First-principles data

PET-OMat-S (machine-learned potential) predicts that ZnIn2Te3Se (space group Cm) has an isotropic aggregate VS of 1.657 km s⁻¹ and a Debye characteristic temperature from elastic data of 169.6 K.
DFT (PBEsol) predicts that the (11-20) surface of In2Ga3PAs4 (space group R3m) (8.2 Å film) has an E_surf of 0.61 J m⁻².